Computed values

formula & symmetry & case & method & remark & oxygen-17 hyperfine interaction tensor eigenvalue closest to zero [MHz] & ¹⁷O HFC principal value A$_{ii}$ (second largest in magnitude) [MHz] & ¹⁷O principal hyperfine coupling constant (largest in magnitude) [MHz] & core contribution to the ¹⁷O Fermi contact term [MHz] \\
\hline
quartz (SiO$_2$) & P3$_2$21 & F-Sn pair (F$_{i}$–Sn$_{Si}$), charge 0, spin 1/2, about C1 symmetry, nucleus: O with 1 Si at 1.68 Å and 1 Sn at 2.07 Å, with the most spin & hybrid DFT (HSE06) & HSE06, which gave the structure, may spread the hole too far & 65.0 & 66.4 & -278 & 97.1 \\